## (100) MoGeSi surface (Pmn2₁, No. 31), thickness t = 10.1 Å
GGA-PBE results
remark: doubtful: it includes the strain energy of another functional's geometry
surface formation energy: 1.96 J m⁻²

## PtS₂ (P3̄m1, No. 164), two-dimensional structure, 3 ML
GGA-PBE results
ionization potential: 5.41 eV

## SbAsI₆ (R3, No. 146), two-dimensional structure, 2 ML
LDA results
remark: doubtful
ionization potential: 5.92 eV

## (100) ZrGeO₄ surface (I4̄m2, No. 119), thickness t = 3.8 Å
rigid-ion Morse (force field) results
surface formation energy: 1.71 J m⁻²

## TaW2MoS8 (P-6m2), neutral W vacancy, 36-atom cell
LDA results
density of states N(E) averaged over approximately EF ± 0.4 eV: 0.388 states/eV per atom

## NbN, (10-10) film, about 10 Å thick
GGA-PBEsol results
lattice constant a: 2.958 Å
unit-cell parameter b: 5.511 Å
mean NN distance: 2.151 Å
thickness d from the bottommost to the topmost atom: 9.001 Å

## TaNbMo₂C₂ (P3m1, No. 156), N replacing C (N_C) (next to 6 Mo), with 8.33% nitrogen
LDA results
lattice constant a: 3.063 Å
c-axis length: 18.90 Å
average distance from the dopant site to its 6 nearest neighbors: 2.095 Å
volume change per atom: -0.034 %

## ZrTiV₂Si₈ (C222, No. 21)
SCAN results
density of states N(E) averaged over approximately EF ± 0.4 eV: 0.318 states/eV per atom

## (001) OsGa₃ surface (P4₂/mnm, No. 136), thickness t = 13.5 Å
r²SCAN results
vacuum work function: 4.74 eV

## WSeTe (P6₃mc, No. 186), two-dimensional structure, 1-layer
HSE results
theoretical VBM–CBM gap: 1.94 eV

## CsPbBr₂Cl (P4/mmm, No. 123)
r²SCAN results
volume per atom: 40.1 Å3/atom

## GaSbSe₂Te (R3m, No. 160), two-dimensional structure, 1-layer
LDA results
remark: doubtful: it includes the strain energy of another functional's geometry
ΔHf: -0.17 eV per atom

## ZrTiSi2 (Pmn21), (100) surface, 5.5 Å film
LDA results
remark: doubtful: it includes the strain energy of another functional's geometry
surface formation energy: 2.18 J m⁻²

## rocksalt LaAs, neutral O at an interstitial site (Oᵢ), supercell size: 32 atoms
GGA-PBE results
maximum change in position of a host atom: 0.326 Å

## GeAsSe, Ga substituting for Ge (site 2 of 2) in a sheet, 1 in 8
GGA-PBEsol results
vacuum work function: 5.64 eV

## (100) In₂GaAs₃ surface (I4̄m2, No. 119), thickness t = 4.2 Å
GGA-PBEsol results
mean NN distance: 2.507 Å
film thickness measured between the outermost atomic centers: 3.129 Å
closest atom–atom distance: 2.404 Å